Simulation summary

18R-zinc(II) sulfide, uniaxial [0001] strain of +0.5% by WC -> mean electron effective mass 0.17 m_e; vs experimental value: unstrained ZnS (phase not stated): electron mass 0.28 m_e (300 K)